DFT results

LiAlC [F-43m] was studied in mTASK, where its conduction-band effective mass equals 0.24 m₀.

HfSnSi2O8 [I-4m2] was studied in PBEsol, where its conduction-band effective mass equals 0.42 m₀.

Within r2SCAN+D3(BJ), AgGaP₂Se₆ [C2, #5] is found to have a conduction-band effective mass of 0.23 m₀.

Within r2SCAN, ScNaTe₂ [R3m, #160] is found to have a conduction-band effective mass of 0.78 m₀.